DFT results

HSE06 hybrid DFT run on As_Sn in free-standing monolayer 1T-SnSe₂ (remark: such sites, shapes and spins missed their lab check) finished: net spin moment (charge +1) = 0.0 μB, distance from the As atom to its nearest neighbour, Se (charge +1) = 2.44 Å, Bader charge of the As atom (charge +1) = 0.69 e, net spin moment (charge 0) = 1 μB, distance from the As atom to its nearest neighbour, Se (charge 0) = 2.63 Å, Bader charge of the As atom (charge 0) = 0.74 e